Computed values

| Compound | Space group | System | Method | Remark | Result |
|---|---|---|---|---|---|
| 4H-SiC | P6_3mc, no. 186 | substitutional Ge on the Si site complexed with the H interstitial, 4H polytype, quasi-cubic silicon site, 0 charge state, spin-1/2, approximately Cs symmetry | HSE | this charge is never the stable one | total net spin on carbon atoms 0.35 electrons; total net spin on germanium atoms 0.00 electrons; total net spin on hydrogen atoms 0.49 electrons; total net spin on silicon atoms 0.16 electrons |
| supported Ag_5 cluster on bare β-phase Si3N4(0001) | - | non-reacted adsorption configuration | GGA-PBEsol | the same calculation in r2SCAN+rVV10 missed its lab check; the surface is metastable, as it has a lower form; the flat form isn't level | energy of the heaped or upright form less the flat-lying form 0.07 eV |
| ordered Hf0.5Zr0.5O2 | Pc, no. 7 | substitutional Al on the Hf site complexed with an O-site vacancy, polar orthorhombic phase, Hf and Zr in alternate (001) planes, charge 0, spin 1/2, on the O site with 2 Hf and 2 Zr at a mean 2.19 Å, about C1 symmetry, nucleus: Zr with 6 O at 2.04 to 2.28 Å, 3.45 Å from the atom with the most spin | DD-PBE0 on HSE06 geometries | not checked against measurements | CQ(⁹¹Zr) 48.6 MHz |
| amorphous InGaZnO4 of low density (5.53 g/cm³) | - | Zn atom (bonded to 4 O; to 5 O without the defect; 3.46 Å from the defect) at interstitial H (charge -1; as H on metal; nearest metals In at 1.8 Å, In at 2.3 Å, Ga at 3.2 Å, Zn at 3.5 Å and Ga at 3.5 Å) | r²SCAN | not checked against measurements; a learned potential made the glass; usually not the lowest form at this charge; without the cell's charged background, about 0.2 eV higher per unit of positive charge; with the core hole its sign may differ | Zn 1s XPS binding energy shift (initial-state approximation) referenced to the mean of all Zn sites in the defect-free film -0.46 eV; change in the atom's initial-state Zn 1s binding energy on introducing the defect -0.07 eV |
| TiO2 etching by aqueous HF2⁻ plus NH4⁺ (cluster Ti(OH)3-OTi(OH)3, Ti-O bond broken) | - | pathway with the new ligand coordinating to the metal first, 3 additional explicit waters, preformed etchant complex at 1 mol/L | r2SCAN-D4/SMD//B3LYP-D4 | this method missed its lab check; includes the metal's uptake of water; the metal may hold too few waters; forms with a further bridge, which can be much lower, were left out | product-complex free energy at 25 °C, referenced to the free reactants -26.6 kJ/mol |
| monoclinic HfO2 | - | substitutional Ti on the Hf site complexed with the N interstitial, C1 geometry, q = +1 | r²SCAN | - | average N–O bond length over 2 bonds to the defect N 1.453 angstrom; net spin magnetic moment 0 μ_B |
| methylated amorphous SiO2 as a model for SiOCH, with 2.8 Si–CH3 nm⁻² and 1.4 OH nm⁻² | - | reaction O-[C4H12NSi]* + Ru(acac)3 → O-Ru(acac)2* + [C4H12NSi]acac (Ru(acac)3 = tris(acetylacetonato)ruthenium) at a full inhibitor layer of bis(dimethylamino)dimethylsilane (bound by SiMe2(NMe2)2 + H* → SiC4H12N* + C2H7N; 0.7 per nm²), cell footprint 1.45 nm² | rev-vdW-DF2//r2SCAN+rVV10 | not checked against measurements; one patch of a glass that a learned potential made; the slab may have a lower form | ΔE, separated reactants → adsorbed products 0.19 eV; ΔE_rxn (separated reactants → separated products) 1.82 eV |
| Au | Fm-3m, no. 225 | O interstitial, most stable position, O coordination: 4 Au, O source: O2(g) | r²SCAN | this method missed its lab check on heats of solution | solution energy E_sol excluding zero-point energy 1.19 eV; solution energy E_sol including zero-point energy 1.21 eV |
| α-NbO2 | - | Pd interstitial | r²SCAN | this charge state isn't settled | closest palladium–oxygen distance, charge state +4 1.97 angstrom; closest palladium–oxygen distance, charge state 0 2.00 angstrom |
| gaseous RhCp(cod)⁻ | - | doublet, anion of: (1,5-cyclooctadiene)(cyclopentadienyl)rhodium | ωB97X-D3(BJ) | the ion is at best metastable | vibrational zero-point energy 7.157 eV |
| gas-phase dissociative ionization e⁻ + CuCp(py) → CuCp⁺ + pyridine + 2 e⁻ | - | py: pyridine | r2SCAN-D4//ωB97X-D3(BJ) | not checked against measurements | 0 K thermochemical limit for the reaction 9.31 eV |
| hydroxylated α-Al2O3(0001), with 15.3 bridging OH per nm² | - | reaction O-SiMe3* + NH3 → O-H* + SiMe3(NH2) (inhibitor's displacement; following O-H* + SiMe3(NMe2) → O-SiMe3* + HNMe2; the grafted Si is bonded to one O of the surface), 1.37 nm² cell | transition-state theory on RPBE//r2SCAN+rVV10 | not checked against measurements | log10 of the rate in s⁻¹ per unoccupied site for gas-phase reactant at 1 Torr crossing the barrier at 100 °C -27.7; log10 of the rate in s⁻¹ per unoccupied site for gas-phase reactant at 1 Torr crossing the barrier at 200 °C -21.5; log10 of the rate in s⁻¹ per unoccupied site for gas-phase reactant at 1 Torr crossing the barrier at 300 °C -17.4; log10 of the rate in s⁻¹ per unoccupied site for gas-phase reactant at 1 Torr crossing the barrier at 400 °C -14.6 |
| the Σ3 (77-2)/(1 1 10)[1-10] asymmetric tilt grain boundary in bcc W | - | - | GGA-PBEsol | the same calculation in r2SCAN missed its lab check | EGB 1.860 J/m² |
| Si(100)-(2×1), with one OH and one H on each dimer, and every OH on the same side of the row | - | reaction O-H* + HfCl4 → O-HfCl3* + HCl, 1.18 nm² cell, gas at 10 Pa | transition-state theory on optB88-vdW//r2SCAN+rVV10 | r2SCAN+rVV10 missed its lab check on sticking probabilities | Arrhenius activation energy of the surface reaction starting from the adsorbed state at 250 °C 0.52 eV; log k (base 10, k in s⁻¹) for the surface reaction from the adsorbed state at 250 °C 7.5; log10 of the reverse rate constant in s⁻¹ at 250 °C 11.3; base-10 logarithm of the reactive sticking coefficient, 250 °C -0.1 |
| trigonal Te | P3121 | C on Te's site, with the pure elements as reservoirs | rev-vdW-DF2 with HSE06 band edges | an unsure finite-size correction; not checked against measurements | formation energy with the Fermi level at midgap 4.18 eV; energetically most favorable charge state, Fermi level halfway between VBM and CBM -1 e |
| the gas-phase ion-pair formation e⁻ + BiPh → Bi⁺ + Ph⁻ + e⁻ | - | - | ωB97M-V//ωB97X-D3(BJ) | not checked against measurements; an atom's spin-orbit lowering may be too small | 0 K thermochemical limit for the reaction 8.42 eV |